CdTlO2Cl (P2_1/m, no. 11), no spin
functional: rev-vdW-DF2
volume: 18.0 A^3/atom

ZnGd2S4 (P2_1, no. 4)
functional: DFT (PBE)
volume: 22.1 A^3/atom

KOH·2H2O (P4mm)
functional: r2SCAN+rVV10
Debye-averaged speed of sound: 2.94 km/s
highest acoustic velocity v_max over all propagation directions: 6.11 km/s
lowest elastic wave velocity along any direction: 2.21 km/s
polycrystalline acoustic impedance: 9.6 MRayl
minimum lattice thermal conductivity at room temperature (Cahill model): 1.19 W m-1 K-1

Mn2Ir4CuGa (R-3m)
functional: DFT (r2SCAN)
volume: 13.5 A^3/atom

FeSc3O6 (Amm2)
functional: DFT (r2SCAN)
theoretical direct band gap: 2.18 eV

BaBe2P2 (Pnma)
functional: DFT (PBE)
crystal density: 4.04 g/cc
decomposition energy ΔEd (compound minus competing phases): 84 meV/atom
cohesive energy: 3.92 eV per atom

NiMn2Ge2 (Pnma, no. 62)
functional: DFT (r2SCAN)
magnetic moment: 0.00 μB/atom

ThPbRb2F8 (Pm, no. 6)
functional: DFT (r2SCAN)
volume: 18.2 A^3/atom

TcMn2RbN4 (I-42m, no. 121)
functional: r2SCAN+rVV10
volume: 13.9 A^3/atom

SnSrLi2Te4 (I-42m, no. 121)
functional: r2SCAN+rVV10
volume: 31.6 A^3/atom

TlPbF3 (P4/nmm)
functional: r2SCAN+rVV10
modulus of elasticity in shear: 16 GPa
Young's modulus of elasticity: 41 GPa

NbLiNa2O4 (Pc, no. 7)
functional: DFT (r2SCAN)
magnetic moment: 0.00 μB/atom

LaKCs2F6 (I4/m, no. 87)
functional: hybrid DFT (HSE06)
theoretical energy band gap: 8.29 eV

MnRe2V (Fm-3m, no. 225)
functional: DFT (r2SCAN)
volume: 13.7 A^3/atom

CdBe2Ni2 (I4/mmm, no. 139), no spin
functional: DFT (r2SCAN)
crystal density: 7.49 g/cc
cohesive energy: 3.73 eV per atom
D(EF): 0.53 per eV per atom

CoS (Cccm, no. 66)
functional: DFT (r2SCAN)
crystal density: 4.64 g/cc
decomposition energy ΔEd (compound minus competing phases): 281 meV/atom
cohesive energy: 4.07 eV per atom
experiment: CoS (P63/mmc): density = 5.95 g/cm³, cohesive energy = 4.1 eV per atom